HSE06 + Boltzmann transport with a constant mean free path predicts that AlAu2 (Pnma, No. 62) (r2SCAN-relaxed structure, b < a < c) (remark: the same calculation in r2SCAN missed its lab check) has a nH(295 K) from the magnitude of the mean Hall coefficient of 2.40 ×10²² cm⁻³ and a μH/λ at 295 K (mean free path λ in nm) of 1.75 cm² V⁻¹ s⁻¹.
r²SCAN + spin-orbit coupling + Boltzmann transport with a constant mean free path predicts that Al2BaSi2 (Cmcm, No. 63) (after r2SCAN structural relaxation, unit cell with a < c < b) (remark: the same calculation in r2SCAN missed its lab check) has a nH(295 K) from the magnitude of the mean Hall coefficient of 0.513 ×10²² cm⁻³ and a μH/λ at 295 K (mean free path λ in nm) of 2.15 cm² V⁻¹ s⁻¹.
r²SCAN + Boltzmann transport with a constant mean free path predicts that eta-MgZn2 (P63/mmc) (r2SCAN structure) (remark: this method missed its lab check; the bands' parts of the mean Hall coefficient nearly cancel, so unequal scattering could change even its sign) has a nH(295 K) from the magnitude of the mean Hall coefficient of 1.69 ×10²² cm⁻³ and a μH/λ at 295 K (mean free path λ in nm) of 2.30 cm² V⁻¹ s⁻¹.
r²SCAN + Boltzmann transport with a constant mean free path predicts that PbSr2Ge2 (Cmmm, No. 65) (after r2SCAN structural relaxation, unit cell with a < c < b) (remark: this method missed its lab check) has a nH(295 K) from the magnitude of the mean Hall coefficient of 1.88 ×10²² cm⁻³ and a μH/λ at 295 K (mean free path λ in nm) of 1.40 cm² V⁻¹ s⁻¹.
r²SCAN + Boltzmann transport with a constant mean free path gives Sc2Rh5GaB2 (P4/mbm) (r2SCAN structure) (remark: this method missed its lab check; so anisotropic that a polycrystal's value can lie far from the mean) a nH(295 K) from the magnitude of the mean Hall coefficient of 0.469 ×10²² cm⁻³ and a μH/λ at 295 K (mean free path λ in nm) of 4.59 cm² V⁻¹ s⁻¹.
r²SCAN + Boltzmann transport with a constant mean free path predicts that Pd5Al3 (Pbam) (r2SCAN structure, axes c < a < b) (remark: this method missed its lab check) has a nH(295 K) from the magnitude of the mean Hall coefficient of 1.50 ×10²² cm⁻³ and a μH/λ at 295 K (mean free path λ in nm) of 2.38 cm² V⁻¹ s⁻¹.
LAK + Boltzmann transport with a constant mean free path gives Zn5Sr (P6/mmm, No. 191) (r2SCAN lattice parameters and atomic positions) (remark: the same calculation in r2SCAN missed its lab check) a nH(295 K) from the magnitude of the mean Hall coefficient of 4.70 ×10²² cm⁻³ and a μH/λ at 295 K (mean free path λ in nm) of 1.06 cm² V⁻¹ s⁻¹.
LAK + Boltzmann transport with a constant mean free path predicts that Ru2B3 (P6_3/mmc, No. 194) (r2SCAN lattice parameters and atomic positions) (remark: the same calculation in r2SCAN missed its lab check) has a nH(295 K) from the magnitude of the mean Hall coefficient of 2.89 ×10²² cm⁻³ and a μH/λ at 295 K (mean free path λ in nm) of 1.46 cm² V⁻¹ s⁻¹.
r²SCAN + Boltzmann transport with a constant mean free path predicts that β-SrSi2 (r2SCAN lattice parameters and atomic positions) (remark: this method missed its lab check; the bands' parts of the mean Hall coefficient nearly cancel, so unequal scattering could change even its sign) has a nH(295 K) from the magnitude of the mean Hall coefficient of 7.12 ×10²² cm⁻³ and a μH/λ at 295 K (mean free path λ in nm) of 0.358 cm² V⁻¹ s⁻¹.
LAK + Boltzmann transport with a constant mean free path gives Cu5Ca (P6/mmm, No. 191) (r2SCAN lattice parameters and atomic positions) (remark: the same calculation in r2SCAN missed its lab check) a nH(295 K) from the magnitude of the mean Hall coefficient of 4.59 ×10²² cm⁻³ and a μH/λ at 295 K (mean free path λ in nm) of 1.42 cm² V⁻¹ s⁻¹.
r²SCAN + Boltzmann transport with a constant mean free path predicts that In9Ni13 (C2/m, No. 12) (r2SCAN-relaxed structure, b < c < a) (remark: this method missed its lab check; the bands' parts of the mean Hall coefficient nearly cancel, so unequal scattering could change even its sign) has a nH(295 K) from the magnitude of the mean Hall coefficient of 5.84 ×10²² cm⁻³ and a μH/λ at 295 K (mean free path λ in nm) of 0.625 cm² V⁻¹ s⁻¹.
LAK + Boltzmann transport with a constant mean free path predicts that Sn5La3 (Cmcm, No. 63) (r2SCAN-relaxed structure, b < a < c) (remark: the same calculation in r2SCAN missed its lab check) has a nH(295 K) from the magnitude of the mean Hall coefficient of 1.05 ×10²² cm⁻³ and a μH/λ at 295 K (mean free path λ in nm) of 2.19 cm² V⁻¹ s⁻¹.
r²SCAN + Boltzmann transport with a constant mean free path predicts that Ag2ScAl (Fm-3m) (r2SCAN structure) (remark: this method missed its lab check) has a nH(295 K) from the magnitude of the mean Hall coefficient of 2.22 ×10²² cm⁻³ and a μH/λ at 295 K (mean free path λ in nm) of 1.99 cm² V⁻¹ s⁻¹.
HSE06 + Boltzmann transport with a constant mean free path predicts that PbSr (Cmcm, No. 63) (relaxed using the r2SCAN functional, c the shortest axis and b the longest) (remark: the same calculation in r2SCAN missed its lab check; so anisotropic that a polycrystal's value can lie far from the mean) has a nH(295 K) from the magnitude of the mean Hall coefficient of 0.602 ×10²² cm⁻³ and a μH/λ at 295 K (mean free path λ in nm) of 2.73 cm² V⁻¹ s⁻¹.
PBEsol + Boltzmann transport with a constant mean free path predicts that In2Zr (I4_1/amd, No. 141) (r2SCAN lattice parameters and atomic positions) (remark: the same calculation in r2SCAN missed its lab check) has a nH(295 K) from the magnitude of the mean Hall coefficient of 4.38 ×10²² cm⁻³ and a μH/λ at 295 K (mean free path λ in nm) of 0.632 cm² V⁻¹ s⁻¹.
LAK + Boltzmann transport with a constant mean free path gives InLa3C (Pm-3m, No. 221) (r2SCAN lattice parameters and atomic positions) (remark: the same calculation in r2SCAN missed its lab check) a nH(295 K) from the magnitude of the mean Hall coefficient of 0.831 ×10²² cm⁻³ and a μH/λ at 295 K (mean free path λ in nm) of 1.64 cm² V⁻¹ s⁻¹.
PBEsol + Boltzmann transport with a constant mean free path gives TiGeSb (P4/nmm, No. 129) (r2SCAN lattice parameters and atomic positions) (remark: the same calculation in r2SCAN missed its lab check; so anisotropic that a polycrystal's value can lie far from the mean) a nH(295 K) from the magnitude of the mean Hall coefficient of 1.87 ×10²² cm⁻³ and a μH/λ at 295 K (mean free path λ in nm) of 1.98 cm² V⁻¹ s⁻¹.
LAK + Boltzmann transport with a constant mean free path gives Ga4Ca (I4/mmm, No. 139) (r2SCAN lattice parameters and atomic positions) (remark: the same calculation in r2SCAN missed its lab check; so anisotropic that a polycrystal's value can lie far from the mean) a nH(295 K) from the magnitude of the mean Hall coefficient of 1.21 ×10²² cm⁻³ and a μH/λ at 295 K (mean free path λ in nm) of 2.43 cm² V⁻¹ s⁻¹.
HSE06 + Boltzmann transport with a constant mean free path gives Nb5Sb4 (I4/m, No. 87) (r2SCAN lattice parameters and atomic positions) (remark: the same calculation in r2SCAN missed its lab check) a nH(295 K) from the magnitude of the mean Hall coefficient of 0.991 ×10²² cm⁻³ and a μH/λ at 295 K (mean free path λ in nm) of 2.45 cm² V⁻¹ s⁻¹.
r²SCAN + Boltzmann transport with a constant mean free path gives half-Heusler SnAuMg (r2SCAN lattice parameters and atomic positions) (remark: this method missed its lab check) a nH(295 K) from the magnitude of the mean Hall coefficient of 2.78 ×10²² cm⁻³ and a μH/λ at 295 K (mean free path λ in nm) of 1.87 cm² V⁻¹ s⁻¹.
HSE06 + Boltzmann transport with a constant mean free path predicts that ZrGeTe (P4/nmm, No. 129) (r2SCAN lattice parameters and atomic positions) (remark: the same calculation in r2SCAN missed its lab check; so anisotropic that a polycrystal's value can lie far from the mean) has a nH(295 K) from the magnitude of the mean Hall coefficient of 0.472 ×10²² cm⁻³ and a μH/λ at 295 K (mean free path λ in nm) of 4.15 cm² V⁻¹ s⁻¹.
r²SCAN + Boltzmann transport with a constant mean free path predicts that CuMg4Y (Cmmm, No. 65) (relaxed using the r2SCAN functional, c the shortest axis and b the longest) (remark: this method missed its lab check; the bands' parts of the mean Hall coefficient nearly cancel, so unequal scattering could change even its sign; so anisotropic that a polycrystal's value can lie far from the mean) has a nH(295 K) from the magnitude of the mean Hall coefficient of 4.67 ×10²² cm⁻³ and a μH/λ at 295 K (mean free path λ in nm) of 0.663 cm² V⁻¹ s⁻¹.
r²SCAN + Boltzmann transport with a constant mean free path gives Hg3Sr (P6_3/mmc, No. 194) (r2SCAN lattice parameters and atomic positions) (remark: this method missed its lab check) a nH(295 K) from the magnitude of the mean Hall coefficient of 3.80 ×10²² cm⁻³ and a μH/λ at 295 K (mean free path λ in nm) of 1.18 cm² V⁻¹ s⁻¹.
PBEsol + Boltzmann transport with a constant mean free path predicts that D024 HfPd3 (P63/mmc) (r2SCAN structure) (remark: the same calculation in r2SCAN missed its lab check) has a nH(295 K) from the magnitude of the mean Hall coefficient of 1.51 ×10²² cm⁻³ and a μH/λ at 295 K (mean free path λ in nm) of 1.06 cm² V⁻¹ s⁻¹.